Computed values

formula & symmetry & method & G [GPa] & modulus of elasticity in tension [GPa] & experiment \\
\hline
LiMg2AlS4 & I-42m & DFT-r2SCAN & 22 & 59 & - \\
CaLaO(O2)F & Cm & DFT-r2SCAN & 49 & 128 & - \\
Mg$_{2}$CdV$_{2}$O$_{8}$ (magnesium cadmium vanadium oxide) & P2$_{1}$/c, no. 14 & DFT-r2SCAN & 28 & 76 & - \\
KNaS (potassium sodium sulfide) & Pnma, no. 62 & DFT-r2SCAN & 17 & 42 & - \\
RhPt$_{3}$NaCs$_{2}$Te$_{6}$ & R$\bar{3}$m, no. 166 & r2SCAN+rVV10 & 17 & 45 & - \\
orthorhombic CsPbCl3 & Pnma & r2SCAN+rVV10 & 8 & 21 & CsPbCl3 (cubic perovskite, Pm-3m): shear modulus 5.67 GPa (single crystal, 323 K, isotropic Hill average from single-crystal elastic constants, ultrasonic pulse) \\
Rb4HgGa12Sb6P4 & I-43m & DFT-r2SCAN & 38 & 92 & - \\
Co$_{2}$NiGe$_{6}$ (cobalt nickel germanide) & P$\bar{3}$m1, no. 164 & DFT-r2SCAN & 45 & 121 & - \\
Tl$_{2}$AgVO$_{4}$ (thallium silver vanadium oxide) & C2/c, no. 15 & r2SCAN+U & 6 & 15 & - \\
TaCa$_{2}$Si$_{6}$N$_{11}$ & P4bm, no. 100 & DFT-r2SCAN & 80 & 198 & - \\
Y-Ir compound Y$_{5}$Ir$_{3}$ & P4/ncc, no. 130 & DFT-r2SCAN & 30 & 81 & - \\
ordered MgIn$_{0.25}$Ga$_{0.75}$SbSe & Pm, no. 6 & r2SCAN+rVV10 & 22 & 57 & - \\
Zr$_{2}$CS MAX phase & - & DFT-PBEsol & 123 & 301 & - \\
Sc$_{2}$Hg$_{2}$O (scandium mercury oxide) & Fd$\bar{3}$m, no. 227 & DFT-PBEsol & 30 & 81 & - \\
La3BiS6 & Pmn21 & DFT-r2SCAN & 29 & 77 & - \\
Ca3Ti4N7 & C2/m & DFT-r2SCAN & 110 & 262 & - \\
SbSeS$_{5}$ & P1, no. 1 & r2SCAN+rVV10 & 5 & 12 & - \\
Li5B4 & P-3m1 & DFT-r2SCAN & 27 & 63 & - \\
GdTiMoO$_{6}$ (gadolinium titanium molybdenum oxide) & Pna2$_{1}$, no. 33 & r2SCAN+U & 87 & 225 & - \\
Ta$_{2}$AsTe & P$\bar{6}$m2, no. 187 & r2SCAN+rVV10 & 92 & 231 & - \\
Cu$_{3}$BO$_{3}$ & R$\bar{3}$c, no. 167 & r2SCAN+U & 23 & 64 & - \\
TaW2N & P4/nmm & DFT-r2SCAN & 188 & 476 & - \\
GaSi$_{3}$Se & P$\bar{3}$m1, no. 164 & r2SCAN+rVV10 & 33 & 81 & - \\
Rh$_{3}$VO$_{6}$ (rhodium vanadium oxide) & R3, no. 146 & r2SCAN+U & 100 & 264 & - \\
Os$_{4}$Tc$_{4}$CN & R$\bar{3}$m, no. 166 & DFT-r2SCAN & 229 & 575 & - \\
Ni(ClO4)2 & Pa-3 & r2SCAN+U & 34 & 81 & - \\
Sc2PtZn & Fm-3m & DFT-r2SCAN & 50 & 131 & - \\
Y$_{2}$InB$_{2}$ (yttrium indium boride) & P$\bar{6}$m2, no. 187 & DFT-r2SCAN & 47 & 121 & - \\
Ti$_{4}$Gd$_{3}$SbO$_{14}$ & P2$_{1}$, no. 4 & r2SCAN+U & 81 & 207 & - \\
TaWPS & Pmm2 & DFT-r2SCAN & 125 & 315 & - \\
Sr$_{3}$GeO & Pnma, no. 62 & r2SCAN+rVV10 & 37 & 89 & - \\
NaCaPbInSe4 & Imma & DFT-r2SCAN & 29 & 72 & - \\